Compound; Space group; System; Theory; Result
DyPtPb; F-43m; on the lattice of DyAuPb; MS-B86bl; "density of states within about 0.2 eV of the Fermi level 3.253 states/eV per atom; mean Fermi velocity 1.055 10⁵ m/s; spin polarisation near the Fermi level -69.63 %; largest spin moment on one atom 4.651 μB"
LuNi2Ge2; I4/mmm; -; DFT-PBEsol; volume 15.2 Å³ per atom